Calculations on B20 nickel monosilicide with r2SCAN meta-GGA yield a density of states N(E) averaged over approximately EF ± 0.2 eV of 0.311 states/eV per atom.
With DFT (PBEsol), we obtain for the (010) face of MgSnO2 in P21/m (7.0 Å thin film) a calculated Eg^dir of 1.735 eV.
With DFT (PBEsol), we obtain for hexagonal close-packed aluminum a density of states N(E) averaged over approximately EF ± 0.4 eV of 0.413 states/eV per atom.
With DFT (PBEsol), we obtain for a neutral Al-site vacancy (V(Al)) in zinc-blende aluminum arsenide (32-site supercell, μ_As at the As-rich limit) a formation enthalpy of 3.30 eV.